Computed values

tetragonal BaNi2As2(001) surface (I4/mmm), no spin
functional: r2SCAN
work function Φ: 1.2 eV

Cu(111) at −1% strain, 165 °C, 10000 Pa
functional: RPBE
minimum site-exchange energy with the second layer: 0.00 eV
Ea(O + H): 1.05 eV
barrier to reaction between OH and H: 0.92 eV

cubic Ac3In (Pm-3m)
functional: r²SCAN+rVV10
mean atomic volume: 38 A^3/atom

1.4-micron Ga3InP4 layer with 3E16/cm³ doping
functional: VASP (mBJ)
remark: an upper limit
log10(J_tunnel) at VBR: -20 A/cm²

silicon–germanium containing 5% germanium and 10^15.4 zinc atoms/cm³, grown at 700 °C in a hydrogen ambient of 10^0 bar
functional: our DFT code (r²SCAN)
remark: in holes, at the solubility limit
log₁₀(doping limit/cm⁻³): 14.37

3R-CuGaO2(01-12) surface
functional: HSE06, with the vacuum from r²SCAN+rVV10
E_vac − E_VBM (HSE06): 5.80 eV
depth of the HSE06 conduction band edge below the vacuum level at the most stable surface: 3.24 eV

rhombohedral TlCuZr2Se4 (R3m)
functional: r2SCAN
net spin moment: 0.0 μB/atom

tetragonal Sr3Be4N4Te (P4/nbm)
functional: r2SCAN
mean atomic volume: 15 A^3/atom

0.92 µm of Ga4As3P, doped to 1e15 cm⁻³
functional: VASP (mBJ)
remark: an upper limit
log10(J_tunnel) at VBR: -20 A/cm²

Si: the Si(001) surface with 1 B, 1 Cl and 2 H added, structure 42769b
functional: our DFT code (PBEsol)
E_rel (start = 0): -0.56 eV

AlSb on −2.25%-strained GaSb (cation first)
functional: PBEsol
absolute strain in the barrier layer: 2.98 %

BaSn(PO4)2 (C2/m)
functional: r2SCAN
enthalpy of formation: -2.6 eV per atom

Hg2BeF6 (C2/c)
functional: r²SCAN+rVV10
electron effective mass for density of states calculations: 0.40 m_e
smallest principal value of the conduction-band effective mass tensor: 0.39 m_e
heaviest principal electron mass: 0.44 m_e
interband spacing to the next-higher band at the electron band edge: 2.76 eV
m*_DOS,h: 8.17 m_e
smallest principal effective mass of holes: 5.34 m_e

orthorhombic Ag2SiSe3 (Cmc21)
functional: r²SCAN+rVV10
enthalpy of formation: -0.3 eV per atom

orthorhombic LaRh3Si2 (Imma)
functional: r²SCAN+rVV10
mean atomic volume: 16 A^3/atom

tetragonal RuPtAl2(111) surface (P4/mmm)
functional: the study of a molecule's splitting in DFT (r²SCAN, on a path from the gas that only a learned potential relaxed)
remark: on (111)
dissociative adsorption barrier of gas-phase H2 (r2SCAN): 0.00 eV